MACE-MPA-0 (machine-learned potential) run on AgAlMo8Nb4Ti2 (space group C2/m), [100] axis strained uniaxially by -0.8% finished: elastic strain energy = 0.393 meV/atom, longitudinal stress in uniaxial tension (+) or compression (−) = -0.991 GPa
PBEsol run on PtFeF6 (space group P-31c), antiferromagnetic order between adjacent (0001) planes finished: volume per atom = 12.3 Å^3/atom
mTASK run on Al2LuCNO (space group R-3m) finished: calculated E_gap = 0.94 eV
HSE06 run on SnNiAu2 (space group R3m) (remark: without LO-TO splitting) finished: highest Γ-point phonon frequency = 196 cm-1
r2SCAN run on Zn4MgS3Te2 (space group R3m) finished: E_form = -0.80 eV/atom
HSE06 run on SiO2 (space group Cc), under +1.5% shear between [010] and [001] (remark: doubtful) finished: hole effective mass (harmonic mean over directions) = 2.139 m_0
HSE06 run on TaLaO4 (space group Pbca), biaxial ε∥ = -1.2%, (001) plane finished: calculated minimum direct energy gap = 4.169 eV, hole effective mass (harmonic mean over directions) = 0.944 m_0, elastic strain energy = 4.426 meV/atom, average in-plane stress (σxx + σyy)/2 (tensile > 0) = -4.284 GPa
SevenNet-0+D3(BJ) (machine-learned potential) run on CaSr2NP (space group Imma) finished: E_form = -1.00 eV/atom
TASK run on PbGe2Si5 (space group Pmm2), 6 GPa (remark: doubtful: so small a gap may close between the k-points) finished: median ħω of optical transitions = 4.405 eV
PBEsol run on AlZnAgSe3 (space group Cm), 57% unlike-species pairs, Cm ordering finished: volume per atom = 23.6 Å^3/atom
r2SCAN run on Sc5Ge3 (space group P63/mcm), biaxial ε∥ = +1.5%, (0001) plane finished: volume per atom = 20.6 Å^3/atom
PBEsol run on SnMgLi2S4 (space group Pc) finished: volume per atom = 22.1 Å^3/atom
rSCAN run on WHfCSi (space group R3m), 20 GPa (remark: doubtful: the average over energy may be far from the value at the Fermi level itself, and can even change the other way) finished: density of states within about 0.2 eV of the Fermi energy = 0.270 states/eV per atom
LDA run on GaCo2Nb2Sb (space group I-42d) (remark: doubtful: it includes the strain energy of another functional's geometry) finished: E_form = -0.49 eV/atom
PBEsol run on Mo7W5 (space group P2/m), biaxial ε∥ = +2%, (001) plane finished: calculated E_gap = 0.00 eV
r2SCAN+D3(BJ) run on face-centered cubic Ar finished: volume per atom = 35.5 Å^3/atom